## Ga3Sc5(201) surface (C2/m)
r²SCAN results
E_surf: 1.49 J/m^2

## BeAl2S4 (I-42m), (110) surface
r²SCAN results
remark: may be polar
E_surf: 1.20 J/m^2

## Nd4N2Cl3 (P-3m1), (0001) surface
r²SCAN+rVV10 results
E_surf: 0.12 J/m^2

## BiGaO6Te(0001) surface (P-31c)
r²SCAN results
remark: may be polar
E_surf: 2.19 J/m^2